Computed values

compound, space group, case, functional, result
Pd2PtSi2, No. 127, -, LDA (VWN), average DOS within approximately ±0.2 eV of the Fermi level 0.194 states/eV per atom
AgIrCaBaN, No. 74, +1% isotropic strain within the (001) plane, BEEF-vdW, average DOS within approximately ±0.2 eV of the Fermi level 0.441 states/eV per atom; E_strain 2.481 meV per atom; average in-plane stress (tensile positive) 1.711 GPa
Sb2B3P4As, No. 160, -, r²SCAN+D3(BJ), average DOS within approximately ±0.2 eV of the Fermi level 0.258 states/eV per atom
PbGe, No. 8, pressure: 3 GPa, LDA, average DOS within approximately ±0.2 eV of the Fermi level 0.195 states/eV per atom